Simulation summary

gas-phase dissociation Zn(OSiMe3)2 → Zn(OSiMe3) + OSiMe3 / B2GP-PLYP-D3(BJ)//ωB97X-D3(BJ) (remark: not checked against measurements) / bond dissociation energy (BDE) at 0 K 4.51 eV
hafnon (HfSiO₄), substitutional P impurity at the Si site (PSi), total magnetic moment 1 μB for q = -4 and 0 μB for q = -5 / HISS (remark: it has rearranged away from the named sites; one charge is never the lowest (negative U); an unsure charge correction; this method missed its lab check) / (5-/4-) defect level above the top of the valence band 7.31 eV / (5-/4-) defect level below the bottom of the conduction band 0.90 eV